Calculated properties

| compound | symmetry | system | theory | remark | result |
|---|---|---|---|---|---|
| Au₄Cu | I4/mmm, No. 139 | - | PET-MAD-S 1.6 (machine-learned potential) | - | lowest zone-centre optic mode frequency (negative when imaginary) 47.74 cm⁻¹ |
| BaNb₄O₆ | P4/mmm, No. 123 | calcium replacing barium (Ca_Ba), 1 in every 4 substituted | r2SCAN+SOC | doubtful: it includes the strain energy of another functional's geometry | substitutional energy 1.00 eV |
| CrPtNi₆ | Fmmm, No. 69 | - | DFT-r2SCAN | - | magnetization M 0.96 μ_B/atom |
| NbPd₄ | I4/m, No. 87 | neutral palladium monovacancy (V_Pd), in the niobium-rich limit, using a cell of 40 atoms | rev-vdW-DF2 | doubtful: it includes the strain energy of another functional's geometry | energy of formation 1.38 eV |